When ordered Cd₀.₇₅Hg₀.₂₅S₀.₅Se₀.₅ in R3m is calculated with SevenNet-0 (machine-learned potential), the lowest optical phonon at the zone centre (negative if imaginary) is 25.70 cm⁻¹. When MnCoS2 in P-4m2 is calculated with LDA (remark: without LO-TO splitting), the highest zone-center phonon frequency is 448 cm⁻¹. When HfTeH2 in R3m is calculated with PBEsol (remark: doubtful: the gap is so narrow that the bands may be inverted), the mean electron effective mass is 0.26 electron masses. When wolframite InTaO4 in P2/c is calculated with r2SCAN, the shortest distance from Ta to its first shell of neighbours is 1.891 Å and the longest distance from Ta to its first shell of neighbours is 2.128 Å. We ran r2SCAN on CoPdSi in F4̄3m and found that its formation energy is -0.31 eV per atom. When KAs in Cmcm is calculated with HSE06 (remark: doubtful), the mean Fermi velocity is 4.943 10⁵ m/s. When SbScO₃ in R3m is calculated with PBEsol, the bulk modulus is 86 GPa. We ran HSE06 on Hf₃TaN₄ in Pmm2 (+2.25% [100] uniaxial strain, lateral dimensions fixed) and found that its density of states within about 0.2 eV of the Fermi level is 0.273 states/eV per atom. We ran SevenNet-l3i5 (machine-learned potential) on AlB4N5 in I-4m2 (remark: without LO-TO splitting) and found that its highest zone-center phonon frequency is 1071 cm⁻¹. We ran BLYP on Mg₅PdGa in P4/mmm and found that its density of states within about 0.2 eV of the Fermi level is 0.349 states/eV per atom. We ran PET-OMat-S (machine-learned potential) on CuAgHgSnS₄ in I4̄ and found that its transverse speed of sound in a polycrystal is 1.835 km/s and its elastic Debye temperature is 214.4 K. We ran mBEEF on ordered W₀.₇₅Mo₀.₂₅C in P6̄m2 and found that its density of states within about 0.2 eV of the Fermi level is 0.161 states/eV per atom. We ran HSE06 on CaIrCoSi₂ in I4̄m2 and found that its bulk modulus is 136 GPa. When AcOH in R3̄m is calculated with r2SCAN, the lowest optical phonon at the zone centre (negative if imaginary) is 75.96 cm⁻¹, the mean electronic relative permittivity is 4.043, the long-wavelength refractive index (mean over directions) is 2.011 and the birefringence (extraordinary less ordinary index) is -0.004. We ran rVV10 on Au4H4SeS3 in Cm (-2.4% biaxial strain in the (100) plane, other dimensions held) and found that its lowest optical phonon at the zone centre (negative if imaginary) is 39.23 cm⁻¹. We ran r2SCAN on TaNb₂W₂Ru in Cmmm and found that its density of states within about 0.2 eV of the Fermi level is 0.782 states/eV per atom, its Drude plasma energy (mean over directions) is 5.529 eV and its resistivity times mean free path, ρλ (mean over directions) is 9.267 10⁻¹⁶ Ω m². When ZrSn₃S₃Se₅ in P3m1 is calculated with r2SCAN-L (remark: doubtful: it includes the strain energy of another functional's geometry), the formation energy is -0.73 eV per atom. We ran r2SCAN on KRbCdZn2Se4 in Cm (remark: without LO-TO splitting) and found that its highest zone-center phonon frequency is 231 cm⁻¹. When Sr₂CaO₃ in P3̄m1 (-0.5% (0001) biaxial strain) is calculated with PBEsol, the energy relative to the unstrained cell is 0.590 meV/atom and the mean in-plane stress, positive in tension is -1.009 GPa. We ran r2SCAN on CaLa₂Cu in P4/mmm (remark: doubtful) and found that its mean Fermi velocity is 2.792 10⁵ m/s. When PbBe4SSe4 in I-4m2 is calculated with HSE06, the density is 4.999 g/cm³, the mean distance to the nearest neighbour is 2.283 Å, the lattice constant a is 3.701 Å, the lattice constant c is 28.68 Å and the mean distance from the Pb site to its 4 nearest neighbours is 2.911 Å. We ran HSE12s on K4H4TeSSe2 in Cm and found that its calculated band gap is 3.73 eV. When ZrCo₂P₂ in P3̄m1 is calculated with vdW-DF3-opt2 (remark: without LO-TO splitting), the highest zone-center phonon frequency is 408 cm⁻¹. When BiSbSTeSe in Cm is calculated with r2SCAN+rVV10, the calculated band gap is 0.35 eV.